First-principles data

## titanium carbosilicide (Ti3SiC2) (P6_3/mmc, hexagonal), silver diffusing by the vacancy mechanism, substituting for Si, as a complex with a vacant Si site
DFT-r2SCAN results
remark: this method missed its lab check
activation energy of diffusion at a fixed vacancy concentration: 0.67 eV

## indium zinc oxide (amorphous, 2 In per 1 Zn), O atom (neighbours In at 2.07 Å (which has 5 O), In at 2.21 Å (5 O), In at 2.26 Å (6 O), In at 2.28 Å (6 O); 2.63 Å from the defect) at interstitial H (charge -1; as H on metal; nearest metals In at 1.8 Å, In at 1.9 Å, Zn at 2.9 Å, In at 3.0 Å and In at 3.2 Å)
LAK on r2SCAN geometries results
remark: such values missed their lab check; a learned potential made the glass; usually not the lowest form at this charge
quadrupole coupling C_Q of ¹⁷O: 3.32 MHz
field-gradient asymmetry η: 0.57

## O vacancy with added N near the amorphous HfO2/amorphous InGa3Zn2O8 interface, depth in a-InGa3Zn2O8 = 1.4 Å, relative to interface 1
DFT-HSE06 results
remark: one site in one model
net spin moment (charge state +1): 0.00 μB
length of the N atom's shortest bond, to O (charge state +1): 1.441 Å
intrinsic atomic orbital (IAO) charge of the N atom (charge state +1): -0.65 e

## gaseous SbCl3(PMe3), name: trichloro(trimethylphosphine)antimony
binary-encounter-Bethe (BEB) theory on Hartree-Fock orbitals with an ωB97M-V threshold results
remark: not checked against measurements
total electron-impact ionization cross section at 10 eV: 0.265 Å²
total electron-impact ionization cross section at 12 eV: 0.905 Å²
total electron-impact ionization cross section at 15 eV: 3.79 Å²
total electron-impact ionization cross section at 20 eV: 9.57 Å²
total electron-impact ionization cross section at 30 eV: 17.7 Å²
total electron-impact ionization cross section at 50 eV: 24.1 Å²

## monoclinic hafnium(IV) oxide, magnesium-titanium pair (Mg_Hf–Ti_Hf), charge 0, atom: Ti with 6 O at 1.92 to 2.30 Å, part of the defect
PBEsol ΔSCF on r2SCAN geometries results
remark: such values missed their lab check, which had only other elements
core-level Ti 2p binding-energy shift (relative to Ti on Hf's site at charge 0): -0.14 eV

## aluminium nitride (AlN), carbon-hafnium pair (C_N–Hf_Al), spin-1/2 defect with charge +1 in a roughly C_3v configuration
r2SCAN on HSE06 geometries results
net spin on all the Al atoms: 0.02 electrons
net spin on all the C atoms: 0.63 electrons
net spin on all the Hf atoms: 0.13 electrons
net spin on all the N atoms: 0.22 electrons

## cadmium(II) telluride (CdTe), silver-chlorine pair (Ag_Cd–Cl_Te), charge 0, atom: Te with 1 Ag at 2.71 Å and 3 Cd at 2.80 to 2.82 Å, 2.7 Å from the defect
PBEsol ΔSCF on r2SCAN geometries results
remark: such values missed their lab check, which had only other elements
core-level Te 3d binding-energy shift (relative to the perfect crystal): -0.16 eV

## disilicon dinitride oxide (Si2N2O) (Cmc2_1, orthorhombic), boron-carbon pair (B_Si–C_N), lowest-energy structure taken separately for each charge
DFT-r2SCAN results
remark: not checked against measurements
transition level above valence band (0/-1): 0.74 eV
pressure coefficient of the transition level's height above the valence band (0/-1): 53 meV/GPa
pressure coefficient of the transition level's depth below the conduction band (0/-1): 14 meV/GPa